Simulation summary

ZrSn2S3Se3 (space group P3m1, trigonal); HSE06; calculated E_gap 1.2 eV